Calculated properties

r²SCAN predicts that GaMg23Y6 in Fm-3m has a V_zz(Y) of -1.06 ×10²¹ V/m², a η_Q(Y) of 0.00 and a V_zz(Ga) of 0.00 ×10²¹ V/m².

r²SCAN+rVV10 gives Cs3O2Tl in Pmmn a V_zz(Tl) of 69.2 ×10²¹ V/m², a η_Q(Tl) of 0.36, a V_zz(O) of 5.06 ×10²¹ V/m², a η_Q(O) of 0.70, a size of the O NMR quadrupolar coupling C_Q of 3.13 MHz and a highest O NQR frequency of 0.870 MHz.

r²SCAN+rVV10 gives C14H18N2OS in P-1 a V_zz(O) of 17.1 ×10²¹ V/m², a η_Q(O) of 0.70, a size of the O NMR quadrupolar coupling C_Q of 10.6 MHz, a highest O NQR frequency of 2.95 MHz, a V_zz(S) of 21.8 ×10²¹ V/m² and a η_Q(S) of 0.54.

r²SCAN predicts that As2AuPd7 in I4/mmm has a V_zz(As) of -0.75 ×10²¹ V/m², a η_Q(As) of 0.00, a size of the As NMR quadrupolar coupling C_Q of 5.61 MHz and a highest As NQR frequency of 2.80 MHz.

r²SCAN+rVV10 predicts that ClCsORb2 in Amm2 has a V_zz(Cs) of -27.6 ×10²¹ V/m², a η_Q(Cs) of 0.21, a size of the Cs NMR quadrupolar coupling C_Q of 2.29 MHz, a highest Cs NQR frequency of 0.488 MHz, a V_zz(O) of -1.44 ×10²¹ V/m² and a η_Q(O) of 0.22.

r²SCAN+rVV10 gives C3H3BrN2 in P21/c a V_zz(Br) of 75.5 ×10²¹ V/m², a η_Q(Br) of 0.03, a size of the Br NMR quadrupolar coupling C_Q of 563 MHz and a highest Br NQR frequency of 282 MHz.

r²SCAN+rVV10 gives NbPt2Se3 in P21/m a V_zz(Nb) of -7.77 ×10²¹ V/m², a η_Q(Nb) of 0.25, a size of the Nb NMR quadrupolar coupling C_Q of 60.2 MHz and a highest Nb NQR frequency of 9.97 MHz.

r²SCAN gives CuIn3 in Pnma a V_zz(Cu) of 0.63 ×10²¹ V/m², a η_Q(Cu) of 0.81, a size of the Cu NMR quadrupolar coupling C_Q of 3.33 MHz and a highest Cu NQR frequency of 1.84 MHz.

r²SCAN+U gives Ca2Cu3O5 in Immm a V_zz(Ca) of 0.94 ×10²¹ V/m², a η_Q(Ca) of 0.92, a size of the Ca NMR quadrupolar coupling C_Q of 0.927 MHz and a highest Ca NQR frequency of 0.180 MHz.

r²SCAN+rVV10 gives CuRb2Te4V in Fddd a V_zz(Te) of -10.3 ×10²¹ V/m² and a η_Q(Te) of 0.70.

r²SCAN gives BaV2O5(SeO3) in Pnma a V_zz(Ba) of 3.75 ×10²¹ V/m², a η_Q(Ba) of 0.77, a size of the Ba NMR quadrupolar coupling C_Q of 21.4 MHz, a highest Ba NQR frequency of 11.7 MHz, a V_zz(Se) of -36.6 ×10²¹ V/m² and a η_Q(Se) of 0.25.

r²SCAN gives BaNiSn2 in Cmmm a V_zz(Ba) of -2.60 ×10²¹ V/m², a η_Q(Ba) of 0.02, a size of the Ba NMR quadrupolar coupling C_Q of 14.8 MHz, a highest Ba NQR frequency of 7.42 MHz, a V_zz(Ni) of -1.91 ×10²¹ V/m² and a η_Q(Ni) of 0.76.